First-principles data

Compound; Symmetry; Case; Theory; Remark; net magnetic moment μ [μB/atom]; experimental value
tetragonal Pb₂TiTaO₆; P4/mmm; +0.8% uniaxial deformation along [110]; GGA-PBE; doubtful; 0.1; -
MgCu3O4; P-43m; at 8 GPa; MS2; -; 0.4; -
MnCoNi2B2; Fmm2; -; GGA-PBE; -; 0.5; -
tetragonal dimanganese arsenide (Mn₂As); P4/nmm; -; LDA; -; 0.0; -
tetragonal PVO₃; P4mm; under 5 GPa pressure; GGA-PBEsol; -; 0.2; -
tetragonal RuFe₂Ni; P4/mmm; +2% uniaxial deformation along [001]; GGA-PBEsol; -; 1.3; -
tetragonal TiNbSe₄; P-4m2; -; GGA-PBE; doubtful; 0.2; -
orthorhombic LiCoMnO₄; Imma; -; r²SCAN; -; 0.4; -
tetragonal copper(I) fluoride (CuF); I4/mmm; -; vdW-DF; -; 0.0; -
Fe3Pt2Ni5; C2/m; +4.5% biaxial strain in the (001) plane, other dimensions held; GGA-PBE; -; 1.3; -
cubic Ni₂VSb; Fm-3m; -; r²SCAN; -; 0.5; -
NaAg2CrF6; P21/c; -; r²SCAN; -; 0.3; -
tetragonal Co₂OSeI₂; P4mm; -; LDA; -; 0.3; -
LaBi2FeO6; R3; at 15 GPa; LDA; -; 0.5; -
monoclinic LiAgFeF₄; Pc; -; PBE+U; -; 0.0; -
monoclinic manganese(II) pyrophosphate (Mn₂P₂O₇); P2₁/c; +1.6% (001) biaxial strain, out-of-plane dimension fixed; HSE; not the ground state; 0.9; -
monoclinic Co₂PdFe; P2₁/m; -; r²SCAN; -; 1.7; -
hcp Ni; P63/mmc; -; GGA-PBEsol; doubtful; 0.6; Ni (fcc, Fm-3m): saturation moment per atom = 0.61 μB (0 K)
rhombohedral RhNi; R-3m; constrained to the CoNi lattice; GGA-PBEsol; -; 0.0; -
monoclinic LiAgV₂O₆; C2/c; -; r²SCAN; -; 0.0; -
orthorhombic MnFe₂CoNi₈; Pmm2; ε_biax = +0.8% in the (010) plane; GGA-PBEsol; -; 1.3; -
CuSn₃O₄; -; 2D sheet, in-plane uniaxial ε = +6%, ⊥ shortest lattice translation, other dimensions kept constant; GGA-PBEsol; -; 0.1; -
trigonal MnFe₂; P-3m1; -; revTPSS; -; 1.8; -
rhombohedral ScBiFe₂O₆; R3; ferromagnetic; r2SCAN+rVV10; -; 1.0; -